Computed values

- Cr3Si-type Nb3Si, Cd_Si, 1/8 substitution: mBEEF (remark: doubtful: it includes the strain energy of another functional's geometry) energy of substitution 2.14 eV
- Ca6Sn2O [Fm-3m], Mn substituting for Sn, 1 in 8: r2SCAN+rVV10 (remark: doubtful) energy of substitution 3.75 eV
- Ta2Co [I4/mcm], Ga substituting for Ta, 1 in 16: SOGGA (remark: doubtful: it includes the strain energy of another functional's geometry) energy of substitution 0.38 eV
- Sr3Cd2P4 [C2/m], Ge substituting for P (8-fold site), 1 in 16: r2SCAN+D3(BJ)-ATM (remark: doubtful: it includes the strain energy of another functional's geometry) energy of substitution 1.16 eV
- Pt5Ni3Si8 [Pm], Ru_Ni (site 1 of 3), 1/6 substitution: MACE-MPA-0 (machine-learned potential) energy of substitution -0.36 eV
- ordered Ag3In0.5Al0.5 [R-3], Cd_In, 1/4 substitution: PET-OMat-S (machine-learned potential) energy of substitution 0.08 eV
- beta-cobalt aluminide, Ta_Co, 1/16 substitution: MACE-MPA-0 (machine-learned potential) energy of substitution 2.44 eV
- CaZr2Pd9 [P4/mmm], Mo substituting for Zr, 1 in 4: DFT-r2SCAN energy of substitution 3.44 eV
- InGa3As3Sb [P3m1], Ge_Ga (next to 1 As and 3 Sb), 1/12 substitution: DFT (LDA) (remark: doubtful: it includes the strain energy of another functional's geometry) energy of substitution 0.90 eV
- γ-Nb4N3 [I4/mmm], Al substituting for Nb (5-fold site), 1 in 20: r2SCAN+SOC (remark: doubtful: it includes the strain energy of another functional's geometry) energy of substitution 0.78 eV
- HfZr2TaSe8 [C2/m], Sb_Se (site 4 of 4), 1/16 substitution: r2SCAN+D3(BJ)-ATM (remark: doubtful) energy of substitution 2.56 eV
- SrNi4O8 [R-3m], Re_Ni (site 1 of 2), 1/8 substitution: DFT-PBEsol (remark: doubtful) energy of substitution -1.64 eV
- ordered CdSe0.2Te0.8 [I-4m2], P_Te (site 2 of 2), 1/12 substitution: PET-MAD-S 1.6 (machine-learned potential) energy of substitution 1.30 eV
- Pb7S4Se3 [P1], As substituting for Se (site 2 of 3), 1 in 6: WC (remark: doubtful: it includes the strain energy of another functional's geometry) energy of substitution 1.43 eV
- RuAl6 [Cmcm], Fe_Ru, 1/4 substitution: PET-OMat-S (machine-learned potential) energy of substitution 0.82 eV
- TiNb2Si2 [P4/mbm], Ge_Si, 1/12 substitution: rev-vdW-DF2 (remark: doubtful: it includes the strain energy of another functional's geometry) energy of substitution 0.62 eV